First-principles data

Formula, Case, Functional, Remark, Result
methylated amorphous SiO₂ with 2.8 × 10¹⁴ Si-CH₃/cm² and 1.4 × 10¹⁴ OH/cm² (SiOCH model), "reaction O-H* + SiH3Cl → O-SiH2Cl* + H2, lateral cell area: 1.45 nm²", r2SCAN+rVV10, one patch of a glass that a learned potential made; the slab may have a lower form, Bader partial charge on the reacting O atom in the transition-state structure -1.56 e; Bader partial charge on the reacting Si atom in the transition-state structure 2.92 e
a-InGaZnO₄ (cooling rate 270 K/ps), "Ga atom (bonded to 4 O at 1.79 to 1.89 Å) (the higher in coupling of 2 such), undefected host, quenched structure no. 2", HSE06 on r2SCAN geometries, "such values missed their lab check; a learned potential made the glass; the sign means little, as η is near 1", ⁷¹Ga C_Q 24.4 MHz